Within GGA-PBEsol, YAuO2 (space group P63/mmc) (+1% biaxial strain in the (0001) plane) is found to have a ΔE vs. the undeformed cell of 1.532 meV atom⁻¹ and a mean in-plane stress (negative in compression) of 1.700 GPa.

monoclinic Sr2CrNbO6 (space group C2/m) (FM ordering) was studied in GGA-PBEsol, where its effective mass of electrons equals 0.56 m_0.